Calculated properties

Within PBEsol+DMFT, NbSi (space group P2₁3, no. 198) is found to have a largest lasting magnetic moment of any d shell in the paramagnetic regime of 0.057 Bohr magnetons, a max. d-shell μ_inst of 1.724 Bohr magnetons and an effective mass enhancement of 1.075. Sc2PBi (space group P63/mmc) (+1% biaxial strain in the (11-20) plane) was studied in r²SCAN+SOC, where its density of states within about 0.2 eV of the Fermi energy equals 0.484 states/eV per atom, its strain energy Es equals 1.890 meV/atom and its average in-plane normal stress (+ tensile, − compressive) equals 1.235 GPa.